When the gas-phase dissociative ionization e⁻ + iPrOH → CH3CH(CH2)OH⁺ (rearranged) + H + 2 e⁻ (parent molecule: isopropanol) is calculated with B2GP-PLYP-D3(BJ)//ωB97X-D3(BJ) (remark: this method's mean absolute error is over its lab check's limit), the E$_{th}$ (thermochemical, 0 K) is 9.99 eV.
We ran B2GP-PLYP-D3(BJ)//ωB97X-D3(BJ) on dissociative electron capture by gaseous SiH$_{2}$Br$_{2}$ to give SiH$_{2}$Br + Br⁻ (remark: not checked against measurements) and found that its E$_{th}$ (thermochemical, 0 K) is 0.65 eV.
When the gas-phase dissociative electron attachment e⁻ + SiMe2Et → SiMeEt⁻ + CH3 is calculated with ωB97M-V//ωB97X-D3(BJ) (remark: not checked against measurements), the E$_{th}$ (thermochemical, 0 K) is 2.19 eV.
When the gas-phase dissociative electron attachment e⁻ + YCl2(SH) → YCl2⁻ + SH is calculated with PBE0-D3(BJ)//ωB97X-D3(BJ) (remark: not checked against measurements), the E$_{th}$ (thermochemical, 0 K) is 2.62 eV.
When the gas-phase dissociative ionization e⁻ + Ta(NtBu)Br2 → TaBr2⁺ + NtBu + 2 e⁻ is calculated with r2SCAN-D4//ωB97X-D3(BJ) (remark: not checked against measurements), the E$_{th}$ (thermochemical, 0 K) is 13.64 eV.
When the gas-phase dissociative electron attachment e⁻ + SbCl2(NHMe) → SbCl(NHMe) + Cl⁻ is calculated with CCSD(T)//ωB97X-D3(BJ) (remark: not checked against measurements), the E$_{th}$ (thermochemical, 0 K) is -0.02 eV.
We ran CCSD(T)//ωB97X-D3(BJ) on the ionizing collision of an electron with a free GeClBr molecule producing GeBr + Cl⁺ + 2e (remark: not checked against measurements) and found that its E$_{th}$ (thermochemical, 0 K) is 16.87 eV.
We ran ωB97M-V//ωB97X-D3(BJ) on the gas-phase dissociative ionization e⁻ + SiMe3(OiPr) → SiMe2(OiPr) + CH3⁺ + 2 e⁻ (remark: not checked against measurements) and found that its E$_{th}$ (thermochemical, 0 K) is 13.80 eV.
We ran PBE0-D3(BJ)//ωB97X-D3(BJ) on dissociative electron capture by gaseous V(O)H$_{3}$ to give V(O)H$_{2}$ + H⁻ (remark: not checked against measurements) and found that its E$_{th}$ (thermochemical, 0 K) is 1.37 eV.
We ran CCSD(T)//ωB97X-D3(BJ) on the dissociative attachment process e + GeH$_{2}$(PH$_{3}$) → H + GeH(PH$_{3}$)⁻ in the gas phase (remark: not checked against measurements; a ground state's spin is unsure) and found that its E$_{th}$ (thermochemical, 0 K) is 2.29 eV.
We ran ωB97M-V//ωB97X-D3(BJ) on the gas-phase dissociative electron attachment e⁻ + MoO2(NMe2)2 → MoO(NMe2)2 + O⁻ (remark: not checked against measurements) and found that its E$_{th}$ (thermochemical, 0 K) is 5.00 eV.
When the gas-phase dissociative ionization e⁻ + GaF3(NHMe2) → GaF3 + HNMe2⁺ + 2 e⁻ is calculated with B2GP-PLYP-D3(BJ)//ωB97X-D3(BJ) (remark: not checked against measurements), the E$_{th}$ (thermochemical, 0 K) is 10.07 eV.